First-principles data

Task: estimate the r²SCAN result for ZrNbSe3Te [Pm, monoclinic] (ε_biax = -3% in the (001) plane).
Answer: electronic DOS in a window of about ±0.4 eV centered on the Fermi energy 0.459 states/eV per atom

Q: What does r²SCAN give for InGa6As5Bi2 [Imm2, orthorhombic]?
A: The electronic DOS in a window of about ±0.4 eV centered on the Fermi energy is 0.063 states/eV per atom.

Task: estimate the PBEsol result for CsRbAu6Se4 [Cm, monoclinic].
Answer: electronic DOS in a window of about ±0.4 eV centered on the Fermi energy 0.211 states/eV per atom

Q: What does HISS give for Hf4Zn2Cd5 [P2/m, monoclinic] (in the Hf4Zn2In5 lattice)?
A: The electronic DOS in a window of about ±0.4 eV centered on the Fermi energy is 0.606 states/eV per atom.

Q: What does PBEsol give for MnPd5As [P4/mmm, tetragonal] (remark: not the ground state)?
A: The electronic DOS in a window of about ±0.4 eV centered on the Fermi energy is 0.411 states/eV per atom and the maximum local spin moment is 3.964 μ_B.

Task: estimate the r2SCAN+SOC result for U2Cu4Bi5 [I4/mmm, tetragonal] (remark: not the ground state).
Answer: electronic DOS in a window of about ±0.4 eV centered on the Fermi energy 0.613 states/eV per atom, maximum local spin moment 2.416 μ_B and highest atom-resolved orbital moment mL in absolute value 1.944 μ_B

Task: estimate the HISS result for Sc4SbS2 [Cmcm, orthorhombic] (ε_biax = -4.5% in the (001) plane).
Answer: electronic DOS in a window of about ±0.4 eV centered on the Fermi energy 0.371 states/eV per atom, strain energy per atom 41.69 meV per atom and average in-plane stress (tensile positive) -7.489 GPa

Q: What does HSE06 give for HfPd9Ga2 [P4/mmm, tetragonal]?
A: The electronic DOS in a window of about ±0.4 eV centered on the Fermi energy is 0.435 states/eV per atom.

Q: What does optB88-vdW give for PtNi6AgAl8 [Cmmm, orthorhombic]?
A: The electronic DOS in a window of about ±0.4 eV centered on the Fermi energy is 0.369 states/eV per atom.

Q: What does PBEsol give for Pb3Si13 [R3m, rhombohedral] (+3% strain along [0001], no Poisson relaxation)?
A: The electronic DOS in a window of about ±0.4 eV centered on the Fermi energy is 0.204 states/eV per atom, the strain energy per atom is 8.070 meV per atom and the uniaxial stress (tension positive) is 3.511 GPa.

Task: estimate the r²SCAN result for Ti2MoRh [P4/mmm, tetragonal] (P4/mmm ordered phase, 33% dissimilar pairs).
Answer: electronic DOS in a window of about ±0.4 eV centered on the Fermi energy 0.750 states/eV per atom and relative energy E_rel (reference: Fm-3m ordering) 3.872 meV per atom

Task: estimate the PBEsol result for PdSiP2 [Ima2, orthorhombic].
Answer: electronic DOS in a window of about ±0.4 eV centered on the Fermi energy 0.338 states/eV per atom

Q: What does AM05 give for Ti4Ga2Sn5Ge [Cm]?
A: The electronic DOS in a window of about ±0.4 eV centered on the Fermi energy is 0.442 states/eV per atom.

Q: What does PBEsol give for Nb11W [Immm] (at 20 GPa)?
A: The electronic DOS in a window of about ±0.4 eV centered on the Fermi energy is 1.177 states/eV per atom.

Q: What does PBEsol+SOC give for V4Cd5O12 [C2/c]?
A: The electronic DOS in a window of about ±0.4 eV centered on the Fermi energy is 0.550 states/eV per atom, the maximum local spin moment is 1.620 μ_B and the highest atom-resolved orbital moment mL in absolute value is 0.060 μ_B.

Task: estimate the LDA result for MgFeIr [Imma, orthorhombic] (90° spiral spin structure).
Answer: electronic DOS in a window of about ±0.4 eV centered on the Fermi energy 0.976 states/eV per atom, maximum local spin moment 1.775 μ_B and ΔE vs. the FM-start solution 38.46 meV per Fe atom